| crystal | symmetry | system | method | remark | result |
|---|---|---|---|---|---|
| β-Si3N4 | P63/m | Hf on Si's site next to Hf on Si's site, charge -1, spin 1/2, about C1 symmetry, nucleus: Si with 4 N at 1.66 to 1.74 Å, 3.06 Å from the atom with the most spin | DD-PBE0 on HSE06 geometries | - | Voronoi atomic spin population ρ 0.010 electrons |
| anatase titania | I41/amd | Mg-on-Ti substitution adjacent to an interstitial H atom (Mg_Ti–H_i), charge 0, spin 1/2, about Cs symmetry, nucleus: Mg with 6 O at 2.04 to 2.18 Å, part of the defect, 2.18 Å from the atom with the most spin | DFT-HSE06 | this charge is never the stable one | ²⁵Mg NQCC 4.97 MHz; nuclear quadrupole coupling asymmetry η 0.03; Voronoi atomic spin population ρ -0.002 electrons; s-orbital spin population in the atom's PAW sphere -0.001 electrons; p-orbital spin population in the atom's PAW sphere -0.001 electrons |
| α-cristobalite SiO2(101) with 4.9 single silanols per nm² | - | C atom (in C2H7O3Si; bonded to 3 H and Si; one of 2 alike) of the adsorbed product of the step O-SiHMe2* + O3 → O-SiMe2(OOOH)* (earlier: SiH2Me2 binds at O-H and loses H as H2), coverage 0.61 per nm² | PBEsol ΔSCF on r²SCAN+rVV10 geometries | not checked against measurements; the product may have lower forms | core-level C 1s binding-energy shift (relative to C bonded to 3 H and Si in gaseous SiH2Me2) -0.48 eV |
| hydroxylated alpha-Al2O3 (0001) carrying 15.3 × 10¹⁴ bridging OH/cm² | - | band of the rock of CH3 bonded to Al (the 2nd highest in wavenumber of 3 such; 4 modes per cell) at the reacting site after the step O-SiMe3* + Al2Me6 → O-Al2Me5* + SiMe4 (earlier: SiMe3(NMe2) binds at O-H and loses NMe2 as HNMe2), 1.4 nm² cell | r²SCAN+rVV10 | such values missed their lab check in r2SCAN+rVV10; the product may have lower forms | lowest harmonic frequency in the band 717 1/cm; ω_harm (highest mode of the band) 747 1/cm |
| added Ga atom in a-SiCN:H (H content 21 at.%) | - | charge 0, mean over cells | DFT-r2SCAN | not checked against measurements; the glass is a bond-switching model; the guest binds to a flaw of the glass in some cells; charge or spin leaves the guest in some cells | energy barrier to migrate 10 Å from the most stable site 2.99 eV |
| SiH2I2* → SiH2I* + I* on Si-terminated IrSi(011) (b < a < c) with 7.6 Si nm⁻² preadsorbed | - | 1.57 nm² cell | harmonic transition-state theory on RPBE//rev-vdW-DF2 | DFT didn't follow the whole path; the reactant is unbound in this method, so this means little | base-10 logarithm of the forward reaction rate constant in s⁻¹ at 200 °C 9.8; base-10 logarithm of the forward reaction rate constant in s⁻¹ at 300 °C 10.2; base-10 logarithm of the forward reaction rate constant in s⁻¹ at 400 °C 10.5 |
| a free-standing (111) film of 6 cation layers cut from polar orthorhombic (Pca21) HfO2 | - | polar axis c, with 1 × (OH⁻ added on the positive face and H⁺ added on the negative face), doped with 2 Gd for Hf and 1 O vacancy per 45 Å² cell, dopants in the outermost cation layer at the polarization's negative face | LDA on r²SCAN+rVV10 geometries | the same calculation in r2SCAN+rVV10 missed its lab check; includes a lasting rearrangement of the host; the doped film is only metastable with the dopants in the middle | energy change on dopant segregation from the film center (negative if energetically preferred) -0.767 eV per Gd |
| α-Ga2O3:Sn (R-3c) with Sn_Ga on 6.25% of Ga sites, 2.6×10²¹ cm⁻³ | - | periodic array of neutral dopants, at the undoped r2SCAN lattice, no spin-orbit coupling | HSE06 on r²SCAN geometries | not checked against measurements | E_F − E_CBM of the pure host at equal electron concentration with a homogeneous compensating background charge 1.926 eV |
| amorphous InZnO_x (In/Zn = 5/1) | - | O atom (bonded to 2 In and 1 Zn; 3.86 Å from the defect) at two interstitial H from a split H2 (charge 0; as one H on metal and a hydroxyl; the metals nearest to either H are In at 1.8 Å, Zn at 2.3 Å, Zn at 2.4 Å, In at 2.8 Å and In at 2.8 Å) | DFT-r2SCAN | such values missed their lab check; a learned potential made the glass | ¹⁷O quadrupolar coupling constant C_Q 4.66 MHz; asymmetry parameter of the nuclear quadrupole interaction 0.71 |
| bare (0001)-oriented ruthenium surface | - | ordered monolayer of the carboxylic acid C7H5F9O2 (R-COOH → RCOO* + ½ H2, R = 1H,1H,2H,2H-perfluorohexyl) | BEEF-vdW on rev-vdW-DF2 geometries | this kind of calculation missed its lab check | coverage Γ of lowest E per molecule (tested at 2.27, 2.65 and 3.17) 3.17 molecules/nm² |
| wurtzite aluminum nitride | - | Be-on-Al substitution adjacent to a Ca-on-Al substitution (Be_Al–Ca_Al), charge -1, spin 1/2, about C1 symmetry, nucleus: Al with 4 N at 1.85 to 1.92 Å, 1.92 Å from the atom with the most spin | DFT-HSE06 | the isotropic part lacks core polarization | smallest-magnitude principal component of A(²⁷Al) -21.0 MHz; intermediate-magnitude principal component of A(²⁷Al) -23.3 MHz; largest-magnitude principal value of the ²⁷Al hyperfine tensor -23.8 MHz |
| HCHO* → HCO* + H* on Mo(110) precovered with 1.8 CH2CHCHCH2/nm² | - | 1.12 nm² cell | harmonic transition-state theory on RPBE//rev-vdW-DF2 | the layer has a lower arrangement that the search missed | base-10 logarithm of the forward reaction rate constant in s⁻¹ at 200 °C 9.7; base-10 logarithm of the forward reaction rate constant in s⁻¹ at 300 °C 10.3; base-10 logarithm of the forward reaction rate constant in s⁻¹ at 400 °C 10.8; log10 of the backward rate constant in site⁻¹ s⁻¹ at 300 °C and unit coverages 5.5 |